Simulation summary

When BeZn3Se4 (space group Pm) (+1.6% biaxial strain in the (010) plane) is calculated with SevenNet-l3i5 (machine-learned potential), the E_strained − E_unstrained is 3.819 meV atom⁻¹ and the ⟨σ∥⟩ (tension positive) is 1.720 GPa.

When Mg2SiO4 (space group Fd-3m) (-1.5% uniaxial strain along [111]) is calculated with HSE06, the calculated Eg^dir is 7.094 eV. When unstrained Mg2SiO4 (forsterite, olivine, Pnma) is measured, the band gap is 8.8 eV (approximate).

We ran r²SCAN on Hg3Cd3Se5Te (space group P3m1) and found that its E_f is -0.48 eV per atom.

When Pb2TlRbCl6 (space group R3) is calculated with HSE06, the E_f is -1.39 eV per atom.

We ran HSE06 on ZrBaN2 (space group I-42d) and found that its E_f is -1.30 eV per atom.

When LaPb2S3 (space group P-3m1) is calculated with PET-OMat-S (machine-learned potential), the V/N is 27.6 Å3/atom.

We ran GFN1-xTB (tight binding) on BP (space group P63/mmc) (at 2 GPa) (remark: doubtful: it relaxed to a cell whose proportions differ from the given one's by over 8%) and found that its lowest ω_opt(Γ) (< 0 if imaginary) is -310.8 cm⁻¹.

We ran PET-OMat-S (machine-learned potential) on Al2InN3 (space group P3m1) (-1% uniaxial strain along [0001]) and found that its mean phonon thermal conductivity κph at a temperature of 300 K is 72.70 W/m·K, its basal-plane (⊥ c) lattice thermal conductivity at T = 300 K is 87.42 W/m·K, its lattice contribution to the c-axis thermal conductivity at 300 K is 43.26 W/m·K and its average lattice thermal conductivity of the isotopically pure crystal at 300 K is 73.17 W/m·K.

We ran PET-OMat-S (machine-learned potential) on NiPd2Ta (space group P4/mmm) (-1.2% biaxial strain in the (001) plane) and found that its E_strained − E_unstrained is 2.718 meV atom⁻¹ and its ⟨σ∥⟩ (tension positive) is -2.779 GPa.

When tetragonal WCaO4 (-1% uniaxial strain along [001]) is calculated with HSE06, the calculated E_gap is 5.82 eV.

When Ti2HfGeO8 (space group P2/m) is calculated with HSE06, the E_f is -2.95 eV per atom.

We ran AM05 on Ir3Cu3V2 (space group P-6m2) (remark: doubtful: it includes the strain energy of another functional's geometry) and found that its E_f is -0.21 eV per atom.